With PBE+D3(BJ), we obtain for a CdBeSeTe(112̄0) slab (space group P3m1, no. 156) (slab thickness = 8.3 Å) an E_vac − E_VBM of 5.67 eV. Calculations on a sheet of CdCl2 (space group R-3m) (3 layers) with r2SCAN yield an E_vac − E_VBM of 8.37 eV. Calculations on an ordered Sn₀.₅Si₀.₅O₂(110) slab (space group C222₁, no. 20) (slab thickness = 15.3 Å) with r2SCAN+D3(BJ) yield an E_vac − E_VBM of 8.71 eV. Calculations on a vanadium dopant on a Mo site in a sheet of ordered W₀.₅Mo₀.₅S₂ (+2% in-plane biaxial strain, 25% V doping) with HSE06 yield an E_vac − E_VBM of 6.33 eV.